Simulation summary

* beta-trisilicon tetranitride (P6$_3$/m), $\mathrm{B_{Si}}$, charge state 0, 1 unpaired electron, defect density 1e20 cm⁻³, isotropic average: PBEsol (partly with r²SCAN force constants) + T-matrix and Boltzmann transport (remark: the same calculation in r2SCAN missed its lab check; leaves out scattering by the defect's spin or reorientation; this method makes the pure crystal's conductivity far too high; a defect's relative effect may be much too large; sensitive to a small gap between the defect's levels) phonon thermal conductivity degradation (T = 300 K) 26 %
* cubic gallium monoarsenide, $\mathrm{Pt_{Ga}}$, q = +1, defect density 1×10²⁰ cm⁻³, without phonon-carrier scattering: r²SCAN + T-matrix and Boltzmann transport (remark: this method missed its lab check on dopants that give free carriers; the defect's scattering is probably a little low; rough, as its electronic state depends on the k-points; rough, as its distortion may be an artifact of one k-point; sensitive to a small gap between the defect's levels) phonon thermal conductivity degradation (T = 300 K) 69 %, thermal resistivity increment ΔW (300 K) 53 m K/kW